Computed values

The (010) surface of orthorhombic perovskite TaNaO3 [Pnma] (against: water) was studied in band alignment in G0W0 (on r²SCAN's bands), where its height of the G0W0 conduction band minimum above the proton reduction level at pH 7 equals 1.64 eV, its G0W0 driving force for oxygen evolution at pH 7 equals 1.75 eV and its lower of the HER and OER driving forces at pH 7 (G0W0) equals 1.64 eV.